Within RPBE//r2SCAN+rVV10, the reaction GeH4(g) + Cl* → H* + GeH3Cl(g) (exchange with a surface group; the two bonds swap partners) at a surface Si atom on Cl-passivated Si(110) (periodic surface cell, 1.25 nm²) (remark: not checked against measurements; includes the strain of a crowded layer) is found to have a ΔE_ads before reaction (negative if bound) of 0.09 eV, a reaction energy with both reactants and products at infinite separation of -0.61 eV, a pre-desorption reaction energy, from separated reactants to adsorbed products of -0.47 eV and a desorption energy of the gaseous product of -0.14 eV.